r2SCAN+rVV10 predicts that hexagonal Li6Ca2Ir6As7 (No. 174) has a mass density of 9.05 g cm⁻³, a signed distance to the hull of all other phases (positive above) of 93 meV per atom, a crystal binding energy relative to isolated atoms of 4.48 eV per atom and a DOS(E_F) of 0.40 per eV per atom.

r2SCAN+rVV10 predicts that tetragonal ScAlTe (No. 129) has a mass density of 4.90 g cm⁻³, a crystal binding energy relative to isolated atoms of 4.21 eV per atom and a DOS(E_F) of 0.825 per eV per atom.

r2SCAN+rVV10 gives ThZnAsN (P4/nmm) a G-modulus of 50 GPa and an elastic modulus of 125 GPa.

DFT-r2SCAN predicts that tetragonal KLa3S2F6 (No. 99) has a net spin moment of 0.00 μB/atom.

DFT-r2SCAN predicts that the orthorhombic TiTaFeCoAs2(122) surface (No. 31) (NM calculation) (remark: may be polar) has a surface formation energy of 2.31 J m-2.

r2SCAN+rVV10 predicts that orthorhombic CuMg3AlTe5 (No. 21) has a formation energy from the elements of -0.76 eV per atom.

DD-RSH-CAM with spin-orbit coupling gives hexagonal Rb2ZnSiH6 (No. 186) a computed band gap E_g of 6.04 eV.

r2SCAN+rVV10 predicts that K2Au2TiTe4 (C222) has a cell volume per atom of 31.0 Å3/atom.

DFT-r2SCAN gives tetragonal Ni5Fe4S4 (No. 87) a mass density of 6.17 g cm⁻³, a signed distance to the hull of all other phases (positive above) of 127 meV per atom, a crystal binding energy relative to isolated atoms of 4.39 eV per atom and a DOS(E_F) of 0.44 per eV per atom.

DD-RSH-CAM gives rhombohedral Ba2SnB6S12 (No. 148) a computed E_g (DD-RSH-CAM) of 2.84 eV.

r2SCAN+rVV10 predicts that the monoclinic LiRh4In5(110) surface (No. 12) has a surface formation energy of 1.37 J m-2.

DFT-r2SCAN gives cubic MgZrRh2 (No. 225) a mass density of 8.27 g cm⁻³, a signed distance to the hull of all other phases (positive above) of -61 meV per atom, a crystal binding energy relative to isolated atoms of 5.42 eV per atom and a DOS(E_F) of 0.23 per eV per atom.

DFT-r2SCAN gives rhombohedral Li9Hf27N32 (No. 166) a mass density of 11.79 g cm⁻³, a signed distance to the hull of all other phases (positive above) of 13 meV per atom, a crystal binding energy relative to isolated atoms of 6.73 eV per atom and a DOS(E_F) of 0.13 per eV per atom.

DFT-HSE06 gives monoclinic NaAg2Mg2Ga3S8 (No. 3) a computed band gap E_g of 2.57 eV.

r2SCAN+rVV10 predicts that Na4(BH4)3Br (I-42m) has a bulk modulus of 24 GPa.

r2SCAN+rVV10 predicts that the (102) face of triclinic antimony triazide (Sb(N3)3) (No. 2) has a surface formation energy of 0.23 J m-2.

DFT-r2SCAN predicts that tetragonal MnFe2Co3 (No. 123) has a mass density of 8.25 g cm⁻³, a signed distance to the hull of all other phases (positive above) of 2 meV per atom, a crystal binding energy relative to isolated atoms of 4.68 eV per atom and a DOS(E_F) of 0.15 per eV per atom.

a hydrogen-like model (on r2SCAN+rVV10's band mass) gives Be on B's site in GaB4As5 (I-4) (remark: a hydrogen-like estimate) a defect acceptor level above the valence band edge of 0.05 eV and a depth of the deepest CTL from the closest band edge of 0.05 eV.

DFT-r2SCAN predicts that the monoclinic Zn5Ga16Ge3As24(101) surface (No. 3) has a surface formation energy of 0.89 J m-2.

r2SCAN+rVV10 predicts that TlPt2S3 (P-3m1) has a cell volume per atom of 21.3 Å3/atom.

DFT-HSE06 gives defect pyrochlore CsTaTeO6 (No. 74) a cell volume per atom of 15.2 Å3/atom.

DFT-r2SCAN predicts that tetragonal Hf4TiN4 (No. 87) has a bulk modulus of 227 GPa.

DFT-HSE06 predicts that rhombohedral Cs4TlPb2SbF12 (No. 148) has a formation energy from the elements of -2.50 eV per atom.

r2SCAN+D4 predicts that Ge3Sb2Se6 (P3m1) has a mass density of 5.51 g cm⁻³ and a signed distance to the hull of all other phases (positive above) of 70 meV per atom.